DFT results

Q: What does GGA-PBEsol give for In7Ag (space group P-6m2) (remark: doubtful: the cell and its end members may not have kept one structure)?
A: The energy of mixing from Ag and In in the P63/mmc structure is 42.33 meV/atom.